Simulation summary

PET-OMat-S (machine-learned potential) gives Zn$_2$KCsSb$_2$ (space group P$\bar{3}$m1, trigonal) a bulk modulus K of 23 GPa. r²SCAN+D3(BJ) gives Bi$_2$SrO$_4$ (space group C2/m, monoclinic) (at a pressure of 2 GPa) a cell volume per atom of 16.9 Å³/atom. r2SCAN gives VKCsF$_2$Br$_4$ (space group I$\bar{4}$m2, tetragonal) a net magnetic moment μ of 0.11 μB/atom. r2SCAN predicts that Zn$_2$Pb$_3$Te$_5$ (space group Cm, monoclinic) (remark: doubtful: it includes the strain energy of another functional's geometry) has a formation enthalpy of -0.42 eV per atom. HSE06 gives AgNi$_2$Co$_3$Sb$_6$ (space group R$\bar{3}$, rhombohedral) a D(E) averaged from about 0.4 eV below to about 0.4 eV above E$_F$ of 0.453 states/eV per atom. r²SCAN+rVV10 gives Pb2Bi2S3Po2 (space group P-3m1) an a-axis length of 4.273 Å, a unit-cell parameter c of 17.04 Å, a calculated density of 8.299 g/cm3 and a mean NN distance of 3.013 Å. HSE06 gives HgPbCs$_2$Cl$_6$ (space group I4/mmm, tetragonal) a computed VBM–CBM gap of 2.21 eV. As measured, unstrained Ag2CO3 (monoclinic, P21/m) has a band gap of 2.5 eV. HSE06 gives monoclinic Ag$_2$CO$_3$ (uniaxial strain ∥ [100]: +0.75%) a computed VBM–CBM gap of 1.90 eV. MACE-MPA-0 (machine-learned potential) predicts that Ba2InSbO6 (space group P4/mmm) has a Voigt–Reuss–Hill shear modulus of 70.71 GPa, a polycrystalline Young's modulus (Hill) of 174.8 GPa, a stiffness matrix element C11 of 228.8 GPa, a stiffness matrix element C12 of 71.89 GPa, a stiffness matrix element C13 of 57.39 GPa and a stiffness matrix element C33 of 172.8 GPa. Experimentally, unstrained In2Ca (In2Ca type, P63/mmc) has a = 4.895, c = 7.75 Å. r2SCAN predicts that In$_2$Ca (space group P6$_3$/mmc, hexagonal) ((11$\bar{2}$0) biaxial strain, ε = +4.5%) has an a-axis length of 5.042 Å, a unit-cell parameter c of 8.163 Å, a calculated density of 5.165 g/cm3, a mean NN distance of 3.061 Å, a shortest Ca–neighbor distance in the first coordination shell of 3.283 Å and a longest Ca–neighbour distance in the first coordination sphere of 4.085 Å. HSE03 gives W$_2$Zr$_3$ (space group I4/mmm, tetragonal) (+1.6% [001] uniaxial strain, lateral dimensions fixed) a D(E) averaged from about 0.2 eV below to about 0.2 eV above E$_F$ of 1.022 states/eV per atom, a strain energy E$_s$ of 1.792 meV atom⁻¹ and a σ$_{uniaxial}$ (tensile > 0) of 1.923 GPa. GW (G0W0@HSE06) gives WLiNaO$_4$ (space group I$\bar{4}$, tetragonal) a computed lowest direct bandgap of 8.057 eV. r2SCAN gives RuTiSr$_2$O$_6$ (space group P4/mmm, tetragonal) (ordered P4/mmm structure with 67% unlike-atom pairs) a D(E) averaged from about 0.4 eV below to about 0.4 eV above E$_F$ of 0.363 states/eV per atom. optB88-vdW gives Al$_4$Pt$_2$WTi (space group Pmm2, orthorhombic) ((001) biaxial strain, ε = -1%) a computed VBM–CBM gap of 0.00 eV. PBEsol gives Ba8Cu3Pd3Zn2 (space group P1) a D(E) averaged from about 0.4 eV below to about 0.4 eV above E$_F$ of 0.708 states/eV per atom. PET-OMAD-S (machine-learned potential) predicts that AlInZrNb (space group P4mm, tetragonal) has a Voigt–Reuss–Hill shear modulus of 42.41 GPa, a polycrystalline Young's modulus (Hill) of 113.6 GPa, a stiffness matrix element C11 of 196.8 GPa, a stiffness matrix element C12 of 57.96 GPa, a stiffness matrix element C13 of 97.87 GPa and a stiffness matrix element C33 of 157.5 GPa.